## Ti-Ta-Al compound TiTaAl (P6_3/mmc)
DFT (r2SCAN) results
enthalpy of formation: -0.35 eV/atom

## copper vanadium telluride (Cu3VTe4) (Fmm2)
DFT (r2SCAN) results
enthalpy of formation: -0.23 eV/atom

## Na2 O5 Si1 V1 (P4/nmm)
DFT (PBEsol) results
enthalpy of formation: -2.41 eV/atom

## Mg-Pd-Pt-Cu compound MgPdPtCu (P4/nmm)
DFT (r2SCAN) results
enthalpy of formation: -0.51 eV/atom